crystal & symmetry & system & method & remark & substitution energy [eV] \\
\hline
BaW4O12 & Im-3m & N substituting for O, 1 in 24 & DFT-HSE06 & doubtful & 3.54 \\
magnesium metasilicate post-perovskite & Cmcm, No. 63 & substitutional Cr on the Si site, 1 in every 12 substituted & DFT-HSE06 & - & 2.60 \\
ZrPtSe₂Te₂ & P3m1, No. 156 & substitutional Cl on the Se site (next to 3 Zr), 1 in every 8 substituted & rVV10 & - & -0.57 \\
LuIr₃B₂ & P6/mmm, No. 191 & substitutional Sr on the Lu site, 1 in every 6 substituted & r²SCAN+SOC & - & 1.42 \\
ordered Sb₂Se₀.₅Te₂.₅ & Cm, No. 8 & substitutional S on the Te site (site 3 of 5), 1 in every 15 substituted & r²SCAN+D3(BJ) & doubtful: it includes the strain energy of another functional's geometry & -0.18 \\
B20 PdAl & - & substitutional Si on the Al site, 1 in every 16 substituted & DFT-HSE06 & doubtful & 0.51 \\
NaCl-type indium monophosphide & - & substitutional Mg on the In site, 1 in every 16 substituted & DFT-HSE06 & doubtful & -0.41 \\
Sr₃Ag₈In₃ & C2/m, No. 12 & substitutional Sn on the In site (next to 6 Ag and 2 In), 1 in every 6 substituted & DFT-HSE06 & doubtful: it includes the strain energy of another functional's geometry & 0.03 \\
Ca3As2P & P-62m & La substituting for Ca (site 2 of 2), 1 in 18 & PET-OMAD-S (machine-learned potential) & - & -0.58 \\
TaMn₂Ga & Fm3̄m, No. 225 & substitutional Nb on the Ta site, 1 in every 8 substituted & DFT-r2SCAN & - & -0.16 \\
Ba₂CuPoO₆ & Fm3̄m, No. 225 & substitutional P on the Po site, 1 in every 4 substituted & PET-MAD-S 1.6 (machine-learned potential) & - & -3.07 \\
Rb₃CrO₈ & I4̄2m, No. 121 & substitutional Mo on the Cr site, 1 in every 4 substituted & DFT-HSE06 & - & -0.91 \\
M-yttrium orthoniobate & - & substitutional La on the Y site, 1 in every 8 substituted & DFT-PBEsol & - & 0.46 \\
infinite-layer CaCuO₂ & - & substitutional Te on the Ca site, 1 in every 8 substituted & OFR2 & doubtful: it includes the strain energy of another functional's geometry & 5.86 \\
nine-layer rhombohedral barium ruthenium trioxide & - & substitutional As on the Ru site (site 2 of 2), 1 in every 6 substituted & DFT-r2SCAN & - & -0.13 \\
In₆NPAs₄ & C2, No. 5 & substitutional Cd on the In site (site 3 of 3), 1 in every 24 substituted & DFT-r2SCAN & - & 1.00 \\